Computed values

HSE06 ΔSCF on r2SCAN+rVV10 geometries run on α-cristobalite SiO2(101) with 4.9 Q³ silanols/nm², C atom (bonded to 3 H and C; one of 3 alike) of intact adsorbed Y(MeCp)3, coverage 0.61 per nm² (remark: not checked against measurements) finished: core-level C 1s binding-energy shift (relative to C bonded to 3 H and C in gaseous Y(MeCp)3) = -0.46 eV